DFT results

La2SeO5 (space group Aem2), at 8 GPa by r2SCAN+D3(BJ)-ATM -> mean electronic relative permittivity 3.981, long-wavelength refractive index (mean over directions) 1.995
Ni₅In (space group C2/m, No. 12) by hybrid DFT (HSE06) (remark: doubtful: the cell isn't fully relaxed) -> energy of formation -0.15 eV per atom